Calculated properties

Within PET-OMat-S (machine-learned potential), MgZn3S2Se2 (Pm) (+2.4% shear strain between [001] and [100]) is found to have an E_strain of 0.933 meV atom⁻¹ and a shearing stress (τ) of 0.541 GPa.
Within PET-OMat-S (machine-learned potential), K2PtC2 (P-3m1) (+4.5% biaxial strain in the (11-20) plane, other dimensions held) is found to have an E_strain of 52.36 meV atom⁻¹ and an average in-plane stress (σxx + σyy)/2 (tensile > 0) of 6.626 GPa.
GeSc2SeTe3 (Imm2) (-1.5% uniaxial strain along [001]) was studied in DFT-PBEsol, where its E_strain equals 2.808 meV atom⁻¹ and its uniaxial stress σ (positive in tension) equals -2.110 GPa.
Within PET-MAD-S 1.6 (machine-learned potential), Zn3S2Se (P3m1, #156) (under biaxial strain of +2.4% in the (11-20) plane) is found to have an E_strain of 9.981 meV atom⁻¹ and an average in-plane stress (σxx + σyy)/2 (tensile > 0) of 3.131 GPa.
Within MACE-MPA-0+D3(BJ) (machine-learned potential), Al2CS (R3m) (-1% biaxial strain in the (0001) plane) is found to have an E_strain of 3.036 meV atom⁻¹ and an average in-plane stress (σxx + σyy)/2 (tensile > 0) of -3.289 GPa.
ordered Mg0.25Zn0.75O (P3m1, #156) (under uniaxial strain of -3% in the [0001] direction) was studied in PET-MAD-S 1.6 (machine-learned potential), where its E_strain equals 3.999 meV atom⁻¹ and its uniaxial stress σ (positive in tension) equals -3.360 GPa.
Within CHGNet 0.3.0 (machine-learned potential), ZrWC (P3m1, #156) (under biaxial strain of -1.5% in the (11-20) plane) is found to have an E_strain of 4.828 meV atom⁻¹ and an average in-plane stress (σxx + σyy)/2 (tensile > 0) of -3.623 GPa.
spinel MgRh2O4 (under biaxial strain of -1% in the (111) plane) was studied in MACE-MPA-0 (machine-learned potential), where its E_strain equals 1.467 meV atom⁻¹ and its average in-plane stress (σxx + σyy)/2 (tensile > 0) equals -2.018 GPa.
NaSrP (P-62m, #189) (under biaxial strain of +1% in the (0001) plane) was studied in DFT-PBE, where its E_strain equals 1.085 meV atom⁻¹ and its average in-plane stress (σxx + σyy)/2 (tensile > 0) equals 0.790 GPa.
Within EAM (force field), TaCuAl10 (R-3, #148) (under uniaxial strain of +2% in the [0001] direction) is found to have an E_strain of 1.703 meV atom⁻¹ and a uniaxial stress σ (positive in tension) of 1.627 GPa.
CuAu-ordered Ga2AsSb (P-4m2) (+4.5% uniaxial strain along [001], other dimensions held) was studied in PBE+D3(BJ), where its E_strain equals 14.47 meV atom⁻¹ and its uniaxial stress σ (positive in tension) equals 3.869 GPa.
Mg2GaAl3O8 (Cm, #8) (under uniaxial strain of +1.5% in the [010] direction) was studied in DFT-PBEsol, where its E_strain equals 0.997 meV atom⁻¹ and its uniaxial stress σ (positive in tension) equals 2.235 GPa.
wurtzite InN (P6_3mc, #186) ((11-20)-plane biaxial strain: +1%, cell clamped out of plane) was studied in DFT-PBEsol, where its E_strain equals 2.664 meV atom⁻¹ and its average in-plane stress (σxx + σyy)/2 (tensile > 0) equals 2.929 GPa.
In6AsSb5 (P3m1, #156) (under biaxial strain of +1% in the (0001) plane) was studied in PBEsol+D3(BJ), where its E_strain equals 1.865 meV atom⁻¹ and its average in-plane stress (σxx + σyy)/2 (tensile > 0) equals 0.853 GPa.
Within GFN1-xTB (tight binding), ordered Sn0.75Si0.25 (P-4m2, #115) (+1.6% strain along the [110] axis, no transverse cell relaxation) is found to have an E_strain of 2.034 meV atom⁻¹ and a uniaxial stress σ (positive in tension) of 1.315 GPa.
Within PBE+D4, In2CTe (R3m, #160) (under biaxial strain of +2% in the (0001) plane) is found to have an E_strain of 7.922 meV atom⁻¹ and an average in-plane stress (σxx + σyy)/2 (tensile > 0) of 2.434 GPa.